DFT results

r²SCAN on r²SCAN+rVV10 geometries predicts that the adsorbed product of the step O-Hf(C5H5)(NMe2)2* + H2O → O-Hf(C5H5)(NMe2)(OH)* + HNMe2 (earlier: HfCp(NMe2)3 binds at O-H and loses NMe2 as HNMe2) on amorphous HfO2 surface with OH at an areal density of 6.7 nm⁻² (coverage 0.84 per nm²) (remark: one small patch, and a learned potential made the glass; the product may have lower forms) has a ΔE_vac (adsorbate-covered minus adsorbate-free surface) of 0.00 eV.